LAK predicts that Sn₃S₄Se₂ (#146) (remark: doubtful: it includes the strain energy of another functional's geometry) has a formation energy from the elements of -0.44 eV atom⁻¹.
BEEF-vdW gives CdHgZn₃Te₅ (112̄0) (#160) (6.6 Å thick film) (remark: doubtful: it includes the strain energy of another functional's geometry) a surface energy γ of 0.23 J/m².